the gas-phase dissociation ZrCl(OH) → ZrCl + OH | PBE0-D3(BJ)//ωB97X-D3(BJ) (remark: not checked against measurements; a ground state's spin is unsure) | dissociation energy at 0 K 5.51 eV
gas-phase dissociation GaMe2(CH2Ph) → GaMe(CH2Ph) + CH3 | PBE0-D3(BJ)//ωB97X-D3(BJ) (remark: not checked against measurements) | dissociation energy at 0 K 3.07 eV
gas-phase dissociation SiMe3(OEt) → SiMe2(OEt) + CH3 | B2GP-PLYP-D3(BJ)//ωB97X-D3(BJ) (remark: not checked against measurements) | dissociation energy at 0 K 3.89 eV
vapor-phase MoO2(OH)2 splitting into neutral MoO2(OH) and OH fragments | B2GP-PLYP-D3(BJ)//ωB97X-D3(BJ) (remark: not checked against measurements) | dissociation energy at 0 K 4.69 eV
the gas-phase dissociation TaEtCl → TaEt + Cl | PBE0-D3(BJ)//ωB97X-D3(BJ) (remark: not checked against measurements; a ground state's spin is unsure) | dissociation energy at 0 K 5.24 eV
gas-phase dissociation GaMe2(NiPr2) → GaMe2 + NiPr2 | B2GP-PLYP-D3(BJ)//ωB97X-D3(BJ) (remark: not checked against measurements) | dissociation energy at 0 K 3.44 eV
S atom loss from gaseous HCS to form CH | ωB97M-V//ωB97X-D3(BJ) (remark: not checked against measurements) | dissociation energy at 0 K 6.04 eV
O atom loss from gaseous CrO2(OH) to form CrO(OH) | CCSD(T)//ωB97X-D3(BJ) (remark: not checked against measurements; some of this molecule's thresholds have a large triples correction; spin-contaminated) | dissociation energy at 0 K 4.98 eV